## amorphous SiO2 with 4.1 OH per nm², reaction [C4H7O2]* + MoO2Cl2 → Cl* + [C4H7O2]MoO2Cl at a full inhibitor layer of butanoic acid (bound by nPrCOOH + OH* → C4H7O2* + H2O; 3.4 per nm²), 1.45 nm² cell, gas at 10 Pa
transition-state theory on HSE06-D3(BJ)//r²SCAN+rVV10 results
remark: not checked against measurements; one patch of a glass that a learned potential made; the slab has a lower form; with estimated vibrations
log10 of the net rate per site in s⁻¹ at 250 °C, for this reaction in the absence of competing ones: -11.7
log10 of the net rate per site in s⁻¹ at 400 °C, for this reaction in the absence of competing ones: -9.3
log10 of the net rate per site in s⁻¹ at 550 °C, for this reaction in the absence of competing ones: -7.7